Calculated properties

barium erbium silver sulfide (BaErAgS$_3$) (C2/m) by Meep, on r2SCAN with the gap of HSE06 -> extinction ratio of the wire-grid polariser at a wavelength of 193 nm 35.6 dB, WGP transmittance at 193 nm 24 %
face-centered cubic Pr by Meep, on r2SCAN+rVV10 -> extinction ratio of the wire-grid polariser at a wavelength of 193 nm -3.4 dB, WGP transmittance at 193 nm 12 %
tungsten boride (WB$_4$) (P6$_3$/mmc), gap: HSE06, wavelength: 193, period: 100, width: 30, height: 250 by Meep, on r2SCAN -> extinction ratio of the wire-grid polariser at a wavelength of 193 nm 51.3 dB, WGP transmittance at 193 nm 9 %
Ni$_3$Fe$_2$(SeO$_3$)$_6$·2H$_2$O (P$\bar{1}$), gap: own, wavelength: 193, period: 100, width: 30, height: 150 by Meep, on r2SCAN+U -> extinction ratio of the wire-grid polariser at a wavelength of 193 nm 30.5 dB, WGP transmittance at 193 nm 31 %
aluminum vanadium oxide (Al$_4$V$_2$O$_9$) (P$\bar{3}$c1) by Meep, on r2SCAN+U with the gap of HSE06 -> extinction ratio of the wire-grid polariser at a wavelength of 193 nm 6.0 dB, WGP transmittance at 193 nm 68 %
BiSbTe$_2$S (R3m) by Meep, on r2SCAN+rVV10 with the gap of HSE06 -> extinction ratio of the wire-grid polariser at a wavelength of 193 nm 4.2 dB, WGP transmittance at 193 nm 18 %
titanium indium nitride (Ti$_2$In$_2$N) (P6$_3$/mmc) by Meep, on r2SCAN -> extinction ratio of the wire-grid polariser at a wavelength of 193 nm 11.8 dB, WGP transmittance at 193 nm 28 %
yttrium bismuth oxide (Y$_6$BiO$_{12}$) (R$\bar{3}$) by Meep, on r2SCAN -> extinction ratio of the wire-grid polariser at a wavelength of 193 nm 10.0 dB, WGP transmittance at 193 nm 42 %
PrCu₂Sn₂ intermetallic (P4/nmm) by Meep, on r2SCAN -> extinction ratio of the wire-grid polariser at a wavelength of 193 nm 14.5 dB, WGP transmittance at 193 nm 30 %
Co3Se8 (R-3) by Meep, on r2SCAN -> extinction ratio of the wire-grid polariser at a wavelength of 193 nm 16.8 dB, WGP transmittance at 193 nm 26 %
hafnium vanadium oxide (HfVO$_4$) (C2/m) by Meep, on r2SCAN+U with the gap of HSE06 -> extinction ratio of the wire-grid polariser at a wavelength of 193 nm 25.9 dB, WGP transmittance at 193 nm 30 %
Sb$_4$SeS$_2$ (R$\bar{3}$m) by Meep, on r2SCAN+rVV10 -> extinction ratio of the wire-grid polariser at a wavelength of 193 nm 9.2 dB, WGP transmittance at 193 nm 24 %
silver chromium fluoride (Ag$_5$Cr$_2$F$_{12}$) (P$\bar{1}$), gap: HSE06, wavelength: 193, period: 100, width: 30, height: 150 by Meep, on r2SCAN -> extinction ratio of the wire-grid polariser at a wavelength of 193 nm 5.6 dB, WGP transmittance at 193 nm 68 %
indium bismuth telluride (In$_2$BiTe) (R$\bar{3}$m) by Meep, on r2SCAN+rVV10 -> extinction ratio of the wire-grid polariser at a wavelength of 193 nm 12.3 dB, WGP transmittance at 193 nm 25 %
Y3NiGe2 (Pnma), gap: HSE06, wavelength: 193, period: 100, width: 30, height: 150 by Meep, on PBEsol -> extinction ratio of the wire-grid polariser at a wavelength of 193 nm 18.1 dB, WGP transmittance at 193 nm 31 %
Co5Al4Ge (R-3m), gap: HSE06, wavelength: 193, period: 100, width: 30, height: 150 by Meep, on r2SCAN -> extinction ratio of the wire-grid polariser at a wavelength of 193 nm 29.3 dB, WGP transmittance at 193 nm 28 %
bismuth indium telluride (Bi$_3$InTe$_4$) (Pm) by Meep, on r2SCAN+rVV10 -> extinction ratio of the wire-grid polariser at a wavelength of 193 nm 13.4 dB, WGP transmittance at 193 nm 24 %
vanadium carbide (V$_5$C$_2$) (C2/m) by Meep, on r2SCAN -> extinction ratio of the wire-grid polariser at a wavelength of 193 nm 22.1 dB, WGP transmittance at 193 nm 34 %
Y-Th-Co compound Y$_2$ThCo (Pnma) by Meep, on r2SCAN -> extinction ratio of the wire-grid polariser at a wavelength of 193 nm 10.2 dB, WGP transmittance at 193 nm 25 %
Fe-Co-Al compound FeCo$_4$Al$_5$ (P4/mmm) by Meep, on r2SCAN -> extinction ratio of the wire-grid polariser at a wavelength of 193 nm 27.8 dB, WGP transmittance at 193 nm 29 %
Ni-Sn compound Ni$_3$Sn$_4$ (C2/m) by Meep, on r2SCAN -> extinction ratio of the wire-grid polariser at a wavelength of 193 nm 13.9 dB, WGP transmittance at 193 nm 30 %
SrBa$_2$TeO$_6$ (R$\bar{3}$) by Meep, on r2SCAN with the gap of HSE06 -> extinction ratio of the wire-grid polariser at a wavelength of 193 nm 5.1 dB, WGP transmittance at 193 nm 70 %
Nb$_4$SiC$_3$ (P6$_3$/mmc) by Meep, on r2SCAN+rVV10 -> extinction ratio of the wire-grid polariser at a wavelength of 193 nm 26.0 dB, WGP transmittance at 193 nm 31 %
Mg14AlBi (P-6m2) by Meep, on r2SCAN -> extinction ratio of the wire-grid polariser at a wavelength of 193 nm -2.1 dB, WGP transmittance at 193 nm 30 %
La3Sb2O (Pnma) by Meep, on r2SCAN+rVV10 -> extinction ratio of the wire-grid polariser at a wavelength of 193 nm 20.9 dB, WGP transmittance at 193 nm 29 %
Y5Se7 (C2/m), gap: HSE06, wavelength: 193, period: 100, width: 30, height: 150 by Meep, on r2SCAN+rVV10 -> extinction ratio of the wire-grid polariser at a wavelength of 193 nm 25.3 dB, WGP transmittance at 193 nm 28 %
Mg5Sn2 (P42/mnm) by Meep, on r2SCAN+rVV10 -> extinction ratio of the wire-grid polariser at a wavelength of 193 nm 1.3 dB, WGP transmittance at 193 nm 28 %
cobalt ruthenium sulfide (CoRuS$_4$) (P2$_1$/c) by Meep, on r2SCAN -> extinction ratio of the wire-grid polariser at a wavelength of 193 nm 28.9 dB, WGP transmittance at 193 nm 27 %
Tb (R-3m) by Meep, on r2SCAN -> extinction ratio of the wire-grid polariser at a wavelength of 193 nm 4.6 dB, WGP transmittance at 193 nm 19 %
Mg-Cd-Bi compound Mg$_{14}$CdBi (P$\bar{6}$m2) by Meep, on r2SCAN -> extinction ratio of the wire-grid polariser at a wavelength of 193 nm -2.7 dB, WGP transmittance at 193 nm 28 %
Ba-Pt-Zn compound Ba$_3$Pt$_2$Zn$_3$ (Cmcm) by Meep, on r2SCAN -> extinction ratio of the wire-grid polariser at a wavelength of 193 nm 8.7 dB, WGP transmittance at 193 nm 21 %
Fe-Co compound Fe$_8$Co (I4/mmm) by Meep, on r2SCAN -> extinction ratio of the wire-grid polariser at a wavelength of 193 nm 6.2 dB, WGP transmittance at 193 nm 22 %